Simulation summary

r²SCAN run on Zr diffusion in bulk bcc Mo (remark: this method missed its lab check) finished: migration barrier of the pair of substitutional Zr and a vacancy on Mo sites = 1.47 eV